r²SCAN run on Th2N2Po in I4/mmm finished: magnitude of the N quadrupole coupling constant = 0.331 MHz, maximum nitrogen nuclear quadrupole resonance (NQR) frequency = 0.248 MHz, V_zz(Po) = -1.36 ×10²¹ V/m², Po quadrupolar asymmetry parameter η_Q = 0.00
r²SCAN run on hexagonal HfNiSb in P-6m2 finished: magnitude of the Ni quadrupole coupling constant = 12.9 MHz, maximum nickel nuclear quadrupole resonance (NQR) frequency = 6.43 MHz, V_zz(Sb) = 0.27 ×10²¹ V/m², Sb quadrupolar asymmetry parameter η_Q = 0.00, magnitude of the Sb quadrupole coupling constant = 3.56 MHz, maximum antimony nuclear quadrupole resonance (NQR) frequency = 1.07 MHz